First-principles data

At the PBEsol level, BaAlSnH [P3m1] shows a lowest zone-center optical phonon frequency (negative if imaginary) of 101.5 1/cm.
According to HSE06, a Co_Pt center (site 1 of 3) in Sr2Pt4Zn3Ga [C222] (on 1 of 12 sublattice sites) has a N(E) within ~0.4 eV of E_F of 0.302 states/eV per atom.